Simulation summary

gaseous PH(NEt2)2, name: bis(diethylamino)phosphine / binary-encounter-Bethe (BEB) theory on G0W0 levels//ωB97X-D3(BJ) (remark: this method missed its lab check) / maximum total ionisation cross section by electron impact 33.0 Å²
monoclinic HfO₂, Ta(Hf)-Ba(Hf) complex, net magnetization 0 μB (q = -1), 1 μB (q = -2) / HSE06 (remark: such barriers missed their lab check, and real ones can be far lower) / classical activation energy for electron capture at charge -1, from the CC diagram 0.01 eV / Marcus activation energy for electron capture by the defect in charge state -1 0.01 eV
H-terminated InN(0001) apart from the reaction site, reaction GeH4(g) + NH2* → NH(GeH3)* + H2(g) (exchange with a surface group; the two bonds swap partners) at a surface In atom, H coverage of 3/4 monolayer, adjacent In-H group, surface supercell of 1.30 nm² / transition-state theory on ωB97M-V//r2SCAN+rVV10 (remark: not checked against measurements; a lower path may exist; the saddle may be that of another motion; the surface rearranged as it relaxed) / common logarithm of the barrier-crossing frequency per free site, in s⁻¹, from the gas at 1 Torr and 400 °C 0.0 / common logarithm of the barrier-crossing frequency per free site, in s⁻¹, from the gas at 1 Torr and 550 °C 0.8 / common logarithm of the barrier-crossing frequency per free site, in s⁻¹, from the gas at 1 Torr and 700 °C 1.4 / log10 of the rate constant in s⁻¹ from an intermediate at 400 °C 2.6 / log10 of the rate constant in s⁻¹ from an intermediate at 550 °C 4.6 / log10 of the rate constant in s⁻¹ from an intermediate at 700 °C 6.0
clean Cu(111) surface, surface Cu atom (bonded to 9 Cu, and to B of the adsorbate; level with the adsorbate-free surface's top heavy atom; one of 2 alike) beside the adsorbed product of the step BCl3 → BCl2* + Cl*, surface coverage 1.14 nm⁻² / r2SCAN+rVV10 (remark: the product may have lower forms) / shortest Cu-Cu bond distance 2.45 Å / largest bond length d(Cu–Cu) 2.57 Å / r(Cu_surf–B_ads) 2.14 Å
splitting of surface-bound SiH₃N(CH₃)₂ into surface-bound SiH₂N(CH₃)₂ and H on the Co/Si-terminated (100) face of CoSi already carrying 4.3 PF₃ adsorbates per square nanometer, cell cross-section 1.17 nm^2 / RPBE//rev-vdW-DF2 (remark: an adsorbed state may be short-lived) / E_a from the adsorbed reactant 0.28 eV
polar Pca2₁ phase of Hf₀.₅Zr₀.₅O₂ with 3.12 cat.% Sr and compensating vacancies on 1.56% of O sites, biaxially strained (0%) (001) film, single Zr₁₆Hf₁₅SrO₆₃ SQS, coherent polarization reversal through the tetragonal structure / r2SCAN+rVV10 / average anion displacement during polarization switching, measured against the cations 0.528 Å / effective anion charge averaged over the switching path -1.97 e
reduction [PtCl₂(OH)₄]²⁻ + 2 H⁺ + 2 e⁻ = [PtCl₂(OH)₂]²⁻ + 2 H₂O in aqueous solution / ωB97M-V/SMD//B3LYP-D4 with no outer waters (remark: this method missed its lab check; the method's mean absolute error on like measurements is 0.49 V) / standard reduction potential E° versus the standard hydrogen electrode 1.07 V
the gas-phase silylation MgCp2 + SiH4 → Mg(SiH3)Cp + CpH / transition-state theory with Eckart tunneling on PW6B95-D3(BJ)//ωB97X-D3(BJ) (remark: not checked against measurements) / log10 of the high-pressure-limit rate constant (cm³ molecule⁻¹ s⁻¹) at 100 °C -32.8 / log10 of the high-pressure-limit rate constant (cm³ molecule⁻¹ s⁻¹) at 200 °C -28.4 / log10 of the high-pressure-limit rate constant (cm³ molecule⁻¹ s⁻¹) at 300 °C -25.5 / log10 of the high-pressure-limit rate constant (cm³ molecule⁻¹ s⁻¹) at 400 °C -23.4
bare Ni(111), ordered monolayer of the alkyne C10H18 (R-C≡CH → RCC* + ½ H2, R = octyl), 4.81 molecules per nm², 1 per cell / r2SCAN+rVV10 on rev-vdW-DF2 geometries (remark: not checked against measurements; uncertain by about 0.2 μB) / adsorption-induced change in the spin magnetic moment of the ferromagnetic slab -1.0 μB per molecule
Mo (No. 229), C_i-N_i defect pair, 108-site cell, d(C–N) = 3.66 Å, 1 host neighbor in common, CN(C–Mo) = 6, CN(N–Mo) = 6 / RPBE on rescaled r2SCAN geometries (remark: not checked against measurements; the interaction reaches far, so further shells and periodic images may matter) / E_b (positive if bound) 0.343 eV
a 3-atom Mg cluster on bare RuO2(110), lowest form found, unreacted with the surface / PBEsol (remark: the same calculation in r2SCAN+rVV10 missed its lab check; rests on an intact structure that is metastable against reacting with the surface; the slab's magnetism may be an artefact) / average adatom–adatom binding energy per atom of the cluster, isolated-adatom reference (positive = attractive) 0.04 eV / E_(N−1) + E_1 − E_N (adsorbed clusters and isolated adatom) -0.13 eV / formation energy per atom with respect to bulk metal -1.34 eV / E_b/n relative to isolated gas-phase atoms (positive = bound) 3.05 eV
Al(C2H5)3 adsorbed on Al/Sc-terminated Al3Sc(111) precovered with 6.9 Br per nm², 1.16 nm² cell / rev-vdW-DF2 / intramolecular Al–C bond length of the adsorbed species 1.98 Å / longest C-C bond length in the adsorbate 1.54 Å